First-principles data

rev-vdW-DF2 gives Co(CO)3(NO) on the Co/Si-terminated (100) surface of CoSi at an initial H coverage of 12.8 atoms nm⁻² (cell cross-section 1.17 nm^2) (remark: the layer rearranges into a higher form than its reference, and a lower one may exist; an adsorbed state may be short-lived; it may split as it lands) a smallest bond length between Co of the adsorbate and Si of the surface of 2.34 Å, a shortest adsorbate-surface Co-Co bond length of 2.60 Å, a smallest bond length between C of the adsorbate and Co of the surface of 1.83 Å, a smallest bond length between N of the adsorbate and Si of the surface of 1.85 Å, a smallest bond length between N of the adsorbate and Co of the surface of 1.93 Å and a smallest bond length between O of the adsorbate and Si of the surface of 1.83 Å.